Computed values

Within HSE06+SOC, the junction between Si0.15625Ge0.84375 and Si0.90625Sn0.09375 on a (110) Ge substrate is found to have a conduction band offset ΔEc (positive if lower in Si0.15625Ge0.84375) of -0.319 eV, a valence band offset ΔEv (positive if lower in Si0.90625Sn0.09375) of 0.325 eV, a theoretical band gap of Si0.15625Ge0.84375 of 0.785 eV and a theoretical band gap of Si0.90625Sn0.09375 of 0.791 eV.

the junction between In0.875Ga0.125P and In0.6875Al0.3125P on a (001) InP substrate was studied in HSE06+SOC, where its conduction band offset ΔEc (positive if lower in In0.875Ga0.125P) equals 0.409 eV, its valence band offset ΔEv (positive if lower in In0.6875Al0.3125P) equals 0.080 eV, its theoretical band gap of In0.875Ga0.125P equals 1.345 eV and its theoretical band gap of In0.6875Al0.3125P equals 1.835 eV.

Zn0.0625Mg0.9375S0.4375Se0.5625/In0.8125Al0.1875As0.125P0.875 on ZnS0.375Te0.625(110) was studied in HSE06+SOC (remark: this method failed a lab check: barrier for electrons), where its conduction band offset ΔEc (positive if lower in Zn0.0625Mg0.9375S0.4375Se0.5625) equals -0.422 eV.

Within HSE06+SOC, the junction between In0.5Ga0.5As0.0625P0.9375 and Zn0.6875Cd0.3125S0.625Se0.375 on a (110) Ge substrate (remark: this method failed a lab check: barrier for electrons) is found to have a conduction band offset ΔEc (positive if lower in In0.5Ga0.5As0.0625P0.9375) of -0.302 eV.